First-principles data

compound & space group & case & theory & remark & smallest-magnitude principal component of A(²⁷Al) [MHz] & aluminum-27 A-tensor principal value ranked second by magnitude [MHz] & principal ²⁷Al hyperfine coupling of largest magnitude [MHz] \\
\hline
α-Al$_{2}$O$_{3}$ & R$\bar{3}$c & complex of a H interstitial defect and a C substitutional on Al (H$_{\mathrm{i}}$–C$_{\mathrm{Al}}$), charge -1, spin 1/2, about C1 symmetry, nucleus: Al with 6 O at 1.84 to 2.13 Å, 3.08 Å from the atom with the most spin & DFT-HSE06 & this charge is never the stable one; the isotropic part lacks core polarization & 10.1 & 10.4 & 14.5 \\
AlN & - & complex of a H interstitial defect and a C substitutional on N (H$_{\mathrm{i}}$–C$_{\mathrm{N}}$), charge -1, spin 1/2, about Cs symmetry, nucleus: Al with 4 N at 1.85 to 1.90 Å, 4.06 Å from the atom with the most spin, mean of 2 alike & DFT-HSE06 & this charge is never the stable one; the isotropic part lacks core polarization & 13.9 & 13.9 & 17.2 \\